{"formula": "Al2 As5 B2 Ga1", "sg": "Imm2", "xc": "DFT-PBEsol", "average volume per atom [Å^3/atom]": 19}
{"formula": "Ge1 Nb1 Sc1", "sg": "P4/nmm", "xc": "MACE-MPA-0 (machine-learned potential)", "average volume per atom [Å^3/atom]": 19}